First-principles data

Ge (space group Fd-3m), recoiling Ge atom, bonded to 4 Ge, 144-atom cell at 0 K, kicked along [-1 0.19 0], 47° from pointing at a bonded neighbour, on a line that passes 1.5 Å from the Ge atom 4.5 Å ahead by r²SCAN molecular dynamics (remark: not checked against measurements; from the kinematics of one head-on collision with a free atom) → minimum xenon ion kinetic energy to reach the recoil threshold for any stable defect 21.5 eV, minimum electron kinetic energy to reach the recoil threshold for any residual lattice damage 452 keV
hafnia (HfO2), lattice O atom given an initial recoil energy, monoclinic baddeleyite structure, axes a < b < c, β = 99°, bonded to 4 Hf, 192-atom cell at 0 K, kicked about 3° off the line of one of its bonds, towards that neighbour, 3° from pointing at a bonded neighbour, 53° from the c axis, on a line that passes 0.1 Å from the Hf atom 2.1 Å ahead by r²SCAN molecular dynamics (remark: this method missed its lab check in oxides; the pseudopotentials are a few % off in the closest collision; from the kinematics of one head-on collision with a free atom) → minimum xenon ion kinetic energy to reach the recoil threshold for any stable defect 88.3 eV, minimum electron kinetic energy to reach the recoil threshold for any residual lattice damage 207 keV
gallium arsenide (GaAs) (space group F-43m, No. 216), lattice As atom given an initial recoil energy, 144-atom simulation box at 0 K, 4 bonded Ga neighbours, knock-on along [0.17 -1 0.01] at 48° to the direction towards one of them, Ga atom 4.4 Å forward along the recoil axis and 1.6 Å off it by r²SCAN molecular dynamics (remark: not checked against measurements; from the kinematics of one head-on collision with a free atom) → minimum xenon ion kinetic energy to reach the recoil threshold for any stable defect 16.2 eV, minimum electron kinetic energy to reach the recoil threshold for any residual lattice damage 375 keV
Si (space group Fd-3m), recoiling Si atom, bonded to 4 Si, 144-atom cell at 0 K, kicked along [1 0.47 0.85], 16° from pointing at a bonded neighbour, on a line that passes 0.7 Å from the Si atom 2.3 Å ahead by r²SCAN molecular dynamics (remark: not checked against measurements; may be too low, as the damage wasn't relaxed; from the kinematics of one head-on collision with a free atom) → minimum xenon ion kinetic energy to reach the recoil threshold for any stable defect 23.6 eV, minimum electron kinetic energy to reach the recoil threshold for any residual lattice damage 153 keV
aluminum oxide (Al2O3), lattice Al atom given an initial recoil energy, corundum phase, site bonded to 6 oxygen atoms, 190-atom box at 0 K, knock-on in the [1 -0.1 -0.9 0.02] direction, 42° from head-on with a bonded neighbor, initial line of flight missing the aluminum atom 2.8 Å ahead by 0.5 Å by r²SCAN molecular dynamics (remark: this method missed its lab check in oxides; from the kinematics of one head-on collision with a free atom) → minimum xenon ion kinetic energy to reach the recoil threshold for any stable defect 150 eV, minimum electron kinetic energy to reach the recoil threshold for any residual lattice damage 641 keV
aluminum nitride (AlN) (space group P63mc, No. 186), lattice Al atom given an initial recoil energy, wurtzite structure, bonded to 4 N, 192-atom cell at 0 K, kicked along [0.78 0.11 -0.89 -1], 52° from pointing at a bonded neighbour, on a line that passes 1.0 Å from the Al atom 4.2 Å ahead by r²SCAN molecular dynamics (remark: not checked against measurements; from the kinematics of one head-on collision with a free atom) → minimum xenon ion kinetic energy to reach the recoil threshold for any stable defect 72.5 eV, minimum electron kinetic energy to reach the recoil threshold for any residual lattice damage 370 keV
disilicon dinitride oxide (Si2N2O), lattice O atom given an initial recoil energy, sinoite structure, c < b < a, PKA bonded to 2 Si, 200-atom supercell, 0 K, recoil along [0.34 -0.12 -1], 70° from the direction to a bonded neighbor, impact parameter 0.9 Å with the N atom 3.4 Å ahead by r²SCAN molecular dynamics (remark: this method missed its lab check in oxides; from the kinematics of one head-on collision with a free atom) → minimum xenon ion kinetic energy to reach the recoil threshold for any stable defect 26.9 eV, minimum electron kinetic energy to reach the recoil threshold for any residual lattice damage 70.9 keV
magnesium oxide (MgO) (space group Fm-3m, No. 225), lattice O atom given an initial recoil energy, 184-atom simulation box at 0 K, 6 bonded Mg neighbours, impulse along [-0.73 -0.14 -1] at 37° to the direction towards one of them, O atom 2.9 Å forward along the recoil axis and 0.6 Å off it by r²SCAN molecular dynamics (remark: this method missed its lab check in oxides; from the kinematics of one head-on collision with a free atom) → minimum xenon ion kinetic energy to reach the recoil threshold for any stable defect 67.1 eV, minimum electron kinetic energy to reach the recoil threshold for any residual lattice damage 163 keV
silica (SiO2), lattice O atom given an initial recoil energy, α-quartz lattice, CN = 2 (Si), N_atoms = 180, T = 0 K, angle of recoil to [0001] ≈ 3°, to an outward bond vector = 68°, impact parameter b = 1.2 Å for O at 3.0 Å along the recoil direction by r²SCAN molecular dynamics (remark: this method missed its lab check in oxides; from the kinematics of one head-on collision with a free atom) → minimum xenon ion kinetic energy to reach the recoil threshold for any stable defect 35.4 eV, minimum electron kinetic energy to reach the recoil threshold for any residual lattice damage 91.7 keV
carbon (C) (space group Fd-3m, No. 227), lattice C atom given an initial recoil energy, primary knock-on atom with 4 bonds to carbon, 0 K simulation cell of 184 atoms, launched roughly 3° off [110] and 37° from head-on toward a bonded neighbor, launch line passing 0.1 Å from the carbon atom 2.5 Å ahead by r²SCAN molecular dynamics (remark: not checked against measurements; from the kinematics of one head-on collision with a free atom) → minimum xenon ion kinetic energy to reach the recoil threshold for any stable defect 192 eV, minimum electron kinetic energy to reach the recoil threshold for any residual lattice damage 258 keV
silicon carbide (SiC) (space group F-43m, No. 216), lattice C atom given an initial recoil energy, primary knock-on atom with 4 bonds to silicon, 0 K simulation cell of 184 atoms, launched roughly 3° off [-1-1-1] and 3° from head-on toward a bonded neighbor, launch line passing 0.1 Å from the silicon atom 1.9 Å ahead by r²SCAN molecular dynamics (remark: not checked against measurements; from the kinematics of one head-on collision with a free atom) → minimum xenon ion kinetic energy to reach the recoil threshold for any stable defect 146 eV, minimum electron kinetic energy to reach the recoil threshold for any residual lattice damage 204 keV
silicon nitride (Si3N4), lattice N atom given an initial recoil energy, β-Si3N4 structure, PKA off the threefold axes with 3 Si neighbors, 182-atom supercell, 0 K, recoil direction ~3° from [0001] and 34° from the direction to a bonded neighbor, impact parameter 0.1 Å with the N atom 2.9 Å ahead by r²SCAN molecular dynamics (remark: not checked against measurements; from the kinematics of one head-on collision with a free atom) → minimum xenon ion kinetic energy to reach the recoil threshold for any stable defect 56.5 eV, minimum electron kinetic energy to reach the recoil threshold for any residual lattice damage 113 keV